crystal & system & method & remark & result \\
\hline
amorphous InGaO_x (In/Ga = 1/2) & O atom (neighbours Ga at 1.86 Å (which has 4 O), In at 2.02 Å (4 O), In at 2.34 Å (5 O); 1.7 Å from the defect) at an O vacancy (charge +2; the missing O was bonded to 2 In and 1 Ga; nearest metals In at 1.6 Å, Ga at 2.6 Å, In at 2.6 Å, Ga at 3.1 Å and Ga at 3.6 Å), smeared by 1 eV, energy axis anchored to the peak position measured for ZnO & r²SCAN with a full core hole & such values missed their lab check; a learned potential made the glass; includes a lasting rearrangement of the glass & O K-edge absorption threshold (taken at a cross-section of 0.25 Mb) 531.05 eV; O K-edge XAS centroid (528–548 eV) 538.41 eV; O K-edge NEXAFS peak position (1st of 2) 532.3 eV; hν at the 2nd of 2 O K-edge absorption maxima 541.6 eV \\
amorphous In-Ga-Zn-O (In:Ga:Zn = 1:2:1) & O atom (neighbours Ga at 1.94 Å (which has 5 O), Ga at 1.98 Å (5 O), Zn at 1.99 Å (4 O), Zn at 2.48 Å (4 O); 2.53 Å from the defect) at an O vacancy (charge 0; the missing O was bonded to 1 In and 2 Zn; nearest metals Zn at 1.6 Å, In at 1.6 Å, Zn at 1.9 Å, Ga at 3.4 Å and Ga at 3.6 Å), smeared by 1 eV, energy axis anchored to the peak position measured for ZnO & r²SCAN with half a core hole & such values missed their lab check; a learned potential made the glass & O K-edge absorption threshold (taken at a cross-section of 0.25 Mb) 531.73 eV; O K-edge XAS centroid (528–548 eV) 538.53 eV; O K-edge NEXAFS peak position (1st of 3) 535.5 eV; hν at the 2nd of 3 O K-edge absorption maxima 540.1 eV; E$_{peak}$ (O K-edge absorption, peak 3 of 3) 542.6 eV \\
amorphous In-Ga-Zn-O (In:Ga:Zn = 3:1:1) & O atom (of a hydroxyl; neighbours In at 2.21 Å (which has 6 O), In at 2.23 Å (6 O), In at 2.29 Å (6 O); H at 0.972 Å; 0.97 Å from the defect) at interstitial H (charge +1; as a hydroxyl; nearest metals In at 2.6 Å, In at 2.6 Å, In at 2.6 Å, Ga at 2.7 Å and In at 2.8 Å), smeared by 1 eV, energy axis anchored to the peak position measured for ZnO & LAK with a full core hole on r²SCAN geometries & such values missed their lab check; a learned potential made the glass; includes a lasting rearrangement of the glass & O K-edge absorption threshold (taken at a cross-section of 0.25 Mb) 533.66 eV; O K-edge XAS centroid (528–548 eV) 539.04 eV; O K-edge NEXAFS peak position (1st of 2) 535.9 eV; hν at the 2nd of 2 O K-edge absorption maxima 540.7 eV \\
amorphous Ga-Zn oxide (Ga:Zn = 2:1) & O atom (neighbours Ga at 1.82 Å (which has 4 O), Zn at 1.88 Å (4 O), Zn at 1.97 Å (4 O)), defect-free, quenched sample 1, 1 eV broadening, energy scale calibrated to ZnO's measured peak & LAK with a full core hole on r²SCAN geometries & such values missed their lab check; a learned potential made the glass & O K-edge absorption threshold (taken at a cross-section of 0.25 Mb) 531.86 eV; O K-edge XAS centroid (528–548 eV) 538.79 eV; O K-edge NEXAFS peak position (1st of 4) 534.9 eV; hν at the 2nd of 4 O K-edge absorption maxima 537.2 eV; E$_{peak}$ (O K-edge absorption, peak 3 of 4) 539.1 eV; energy of the 4th of 4 peaks in the oxygen K-edge X-ray absorption spectrum 542.6 eV \\